Computed values

formula	symmetry	system	functional	remark	result
fluorinated (0001)-oriented alpha-phase Al2O3, fluorine areal density 15.3×10¹⁴ cm⁻²	-	ligand transfer F* + BCl3 → Cl* + BFCl2, which hands Cl to a top Al atom (originally bonded to 3 O and 3 F; already with 2 Cl in place of as many F), cell area 1.37 nm²	transition-state theory on r2SCAN+rVV10	this method missed its lab check on barriers; a lower path may exist; a surface atom is also pulled from its site	log10 r (r in s⁻¹ per free site) from the gas phase at 1 Torr, 150 °C -17.1; log10 r (r in s⁻¹ per free site) from the gas phase at 1 Torr, 250 °C -13.0; log10 r (r in s⁻¹ per free site) from the gas phase at 1 Torr, 350 °C -10.1; log10(k/s⁻¹) from the adsorbed state at 150 °C -9.8; log10(k/s⁻¹) from the adsorbed state at 250 °C -5.1; log10(k/s⁻¹) from the adsorbed state at 350 °C -1.9
monoclinic gallium oxide	-	oxygen vacancy defect, O sublattice position coordinated by 3 Ga atoms, mean separation 1.87 Å, total spin magnetization 1 μB (charge state +1), 0 μB (charge state 0), metastable state of the +1 defect	DD-r2SCAN	one charge is never the lowest (negative U)	(+1/0) donor level above the valence band 2.80 eV; (+1/0) donor level below the conduction band 2.74 eV
3C-SiC:Sn (F-43m, 1.56% of Si sites, [Sn] = 7.6×10²⁰ cm⁻³)	-	periodic neutral impurities, r2SCAN lattice of the undoped host, spin-orbit coupling neglected	LAK on r2SCAN geometries	not checked against measurements	CB velocity ratio (doped/undoped, corrected for zone folding, at the E_F expected for 1 e⁻ per dopant) 1; spectral weight of the unfolded conduction band at the hypothetical E_F for n = N_dopant 99 %; fraction of conduction-band weight on tin at the level one electron per dopant would fill to 1.9 %; fraction of the conduction band on the replaced host atom prior to doping, at the filling level for one electron per dopant 1.2 %
underdense amorphous InGaZnO4 of density 5.24 g/cm³	-	In atom (bonded to 5 O; 3.99 Å from the defect) at an O vacancy (charge +2; the missing O was bonded to 2 Ga and 1 Zn; nearest metals Zn at 2.3 Å, Ga at 2.5 Å, Ga at 2.7 Å, In at 3.3 Å and Ga at 3.8 Å)	DFT (r2SCAN)	not checked against measurements; a learned potential made the glass; includes a lasting rearrangement of the glass; without the cell's charged background, about 0.2 eV higher per unit of positive charge; with the core hole its sign may differ	In 1s binding energy shift without final-state effects, relative to the In average in the defect-free film -0.01 eV; defect-induced initial-state shift in the In 1s binding energy of the same atom 0.10 eV
BN (boron nitride)	#216	hydrogen incorporated on the nitrogen sublattice, q = +1, S = 1/2, no scattering by free electrons or holes	r2SCAN + T-matrix and Boltzmann transport	this method missed its lab check on dopants that give free carriers; the defect's scattering is probably a little low; leaves out scattering by the defect's spin or reorientation	critical defect concentration for a 10% drop in κ_L at 300 K 2.1e+18 cm^-3; critical defect concentration for a 50% drop in κ_L at 300 K 3.5e+19 cm^-3
Si(111) with one H bonded to every outermost Si atom	-	etch step (*Si)Ge(OH)3 → *Si(OH) + Ge(OH)2(g) (Ge(OH)2 leaving), cell area 1.15 nm²	HSE06-D3(BJ)//r2SCAN+rVV10	not checked against measurements	ΔE to the adsorbed final state, prior to desorption 0.14 eV
aqueous-phase scission of the silicon–oxygen bond in Si(OH)F2-OSiH3 (a molecular model for SiO2) by the HF2⁻ ion	-	1 M etchant, 4 more waters treated explicitly, associative channel	r2SCAN-D4/SMD//B3LYP-D4	this method missed its lab check; in ωB97M-V/SMD it lies below a neighboring minimum, so is no barrier from that side	ΔG(separated reactants → H-transfer TS3) at 25 °C -14.7 kJ mol⁻¹
polar orthorhombic HfO2 (space group 29) with cation-site Pb at 9.38% and compensating O vacancies on 4.69% of the O sublattice	-	zero stress, single Hf29Pb3O61 SQS, single domain, axis 1 ∥ long axis, axis 3 ∥ P (fluorite reference)	DFT-PBEsol	not checked against measurements	elastic constant C44 76 GPa; elastic constant C55 69 GPa; elastic constant C66 90 GPa
reaction Ru(dmbd)(CO)2* → Ru(CO)2* + dmbd* on Ru(0001)	-	dmbd: 2,3-dimethylbutadiene	rev-vdW-DF2	this method puts whole depositions too far uphill	energy change of the surface reaction, each species adsorbed on its own -0.22 eV
TS for the homogeneous vapor-phase exchange of ligands that converts MoOCl4 and Zn(C2H5)2 into MoO(C2H5)Cl3 and Zn(C2H5)Cl	-	singlet-state reaction	ωB97X-V	-	interatomic distance R(Zn-Cl) of the incipient bond 2.50 Å; BO_Mayer(Zn–Cl) of the forming bond 0.24
silanol-terminated SiO2(101) in the α-cristobalite structure, α_OH = 4.9 OH/nm² (single silanols only)	-	reaction O-BCl2* + H → O-BCl* + HCl (ligand's removal by a hydrogen atom; following O-H* + BCl3 → O-BCl2* + HCl; the grafted B is bonded to one O of the surface), surface supercell of 1.63 nm²	transition-state theory on ωB97M-V//r2SCAN+rVV10	not checked against measurements	log10 r (r in s⁻¹ per free site), from the gas phase at 1 Torr and 100 °C -11.1; log10 r (r in s⁻¹ per free site), from the gas phase at 1 Torr and 200 °C -7.6; log10 r (r in s⁻¹ per free site), from the gas phase at 1 Torr and 300 °C -5.3; log10 r (r in s⁻¹ per free site), from the gas phase at 1 Torr and 400 °C -3.7
gas-phase reaction Ti(NHtBu)(NMe2)3 → Ti(NMe2)3 + NHtBu	-	-	a collision-limit estimate on r2SCAN-D4//PBE0-D3(BJ)	not checked against measurements	upper limit of log10 k∞ (k∞ in s⁻¹) at 200 °C -18.7; upper limit of log10 k∞ (k∞ in s⁻¹) at 300 °C -11.9; upper limit of log10 k∞ (k∞ in s⁻¹) at 400 °C -7.2
Mo	Im-3m	randomly placed interstitial H atoms, 3.0 per 100 lattice sites	DFT-PBEsol	-	RMS atomic displacement from lattice sites 0.03 Å; largest principal strain against the perfect crystal at equal volume (in any cell, uncertain by up to 2 points) 0.2 %; average interstitial–Mo coordination number 4
bare W(110)	-	tetrakis(dimethylamido)hafnium adsorbed on a full inhibitor layer of hexanethiol (bound by HexSH → C6H13S* + ½ H2; 6.1 per nm²), 1.48 nm² cell, gas at 10 Pa	transition-state theory on optB88-vdW//r2SCAN+rVV10	not checked against measurements; with estimated vibrations	log10(θ) at adsorption-desorption equilibrium for the intact molecule, 250 °C, reactions ignored -10.6
amorphous SiO2 with one OH group to six Si (modelled as Si36O75H6)	-	one CO2 molecule, at one cell's lowest site, centred 2.77 Å from the nearest atom of the undisturbed glass, closest contact O to H 2.69 Å	rev-vdW-DF2 on r2SCAN+rVV10 geometries	not checked against measurements; the glass is a bond-switching model	solution energy E_sol (gas-phase reference, negative = bound) -0.31 eV
GaNiHf	#189	r2SCAN-relaxed structure	r2SCAN + Boltzmann transport with a constant mean free path	this method missed its lab check; may not be converged; so anisotropic that a polycrystal's value can lie far from the mean; numerically unsure, as it hardly conducts in one direction	apparent carrier density 1/(e·abs(⟨R_H⟩)) at 295 K 0.329 ×10²² cm⁻³
Tm-doped tetragonal (P42/nmc) HfO2 with Tm on 12.5% of cation sites and compensating vacancies on 3.12% of O sites	-	σ = 0, single SQS configuration, Hf28Tm4O62	r2SCAN+rVV10	not checked against measurements; the tetragonal cell is distorted, and is tetragonal only on average; the atoms moved further after the cell was relaxed, which leaves some stress; nearer to cubic than to tetragonal	smallest pseudocubic lattice constant 5.096 Å; intermediate pseudo-cubic cell parameter 5.104 Å; longest pseudocubic lattice parameter 5.115 Å
Re (rhenium)	#194	(10-12) coherent twin boundary	RPBE on r2SCAN geometries	not checked against measurements	fault energy per unit area 649 mJ/m²
diamond-cubic Ge	Fd-3m	C on Ge's site next to interstitial H, in its lowest form at each charge	DFT (r2SCAN)	-	(0/-1) acceptor level above the valence band 0.32 eV; pressure derivative of the (0/-1) level position above the valence-band maximum -30 meV/GPa; pressure derivative of the (0/-1) level depth below the conduction-band minimum 76 meV/GPa
amorphous Si3N4 film surface with NH2 and NH site densities of 4.3 and 4.3 nm⁻², respectively	-	reaction [C5H7O2]* + HfCp(OMe)3 → OMe* + [C5H7O2]Hf(C5H5)(OMe)2 (HfCp(OMe)3 = (cyclopentadienyl)trimethoxohafnium) at a full inhibitor layer of acetylacetone (enol) (bound by Hacac + NH2* → C5H7O2* + NH3; 3.4 per nm²), less one molecule per cell,, supercell area of 1.16 nm²	r2SCAN+rVV10	an unconfirmed saddle; one patch of a glass that a learned potential made; the slab has a lower form	Bader net atomic charge of the reacting Si at the saddle point 3.17 e; Bader net atomic charge of the reacting Hf at the saddle point 2.58 e
the aqueous cleavage of the Si-Ge bond of Si(OSiH3)3-GeH3 (a cluster model of SiGe under its native oxide) by HF2⁻	-	3 further explicit waters, etchant at 1 mol/L, associative path	LC-ωPBE-D3(BJ)/SMD//B3LYP-D4	this method missed its lab check; the change with temperature is unreliable; B3LYP-D4 and ωB97M-V disagree, so the saddle may be misplaced; ωB97M-V's barriers for Ge and SiGe are far above those from measured etch rates	log10 of the pseudo-first-order Eyring rate constant per bond in s⁻¹ at 80 °C and 1 mol/L etchant -0.6
gaseous Ru(C6H6)(C4H6)	-	name: (benzene)(butadiene)ruthenium	ωB97M-V//ωB97X-D3(BJ)	not checked against measurements; the ion is at best metastable	adiabatic electron affinity (EA_a) -0.63 eV; first VDE of the corresponding monoanion 0.22 eV
free-standing (0001) film of 12 cation layers cut from layered hexagonal (P63/mmc) AlN	-	indexed with a = 3.3 Å, b = 3.3 Å, c = 4.1 Å, no adsorbates	one-shot HSE06 on r2SCAN+rVV10 orbitals and geometries	this method missed its lab check; the k-mesh can miss a band edge	bulk-referenced ionization potential (average of the two surfaces) 5.59 eV
wurtzite AlN with hafnium substituted on 6.25% of cation sites and a compensating cation-vacancy concentration of 2.08% of cation sites	-	σ = 0, single SQS configuration, Al44Hf3N48	r2SCAN+rVV10	this method missed its lab check	in-plane optical dielectric constant (perpendicular to c) 4.40; extraordinary component of the high-frequency dielectric tensor, E ∥ c 4.60